crystal  symmetry  system  theory  theoretical band-gap energy [eV]
Mg3ZnO4  P-6m2  +2% uniaxial strain along [11-20]  HSE06  4.10
AlNbO4  P2/c  -2% biaxial strain in the (100) plane  evGW0@r2SCAN  5.36
Ba2GaNbO6  Fm-3m  -  HISS  5.57
AgCuAl2Te4  I-4  +2% biaxial strain in the (100) plane  GW (G₀W₀@HSE06)  2.18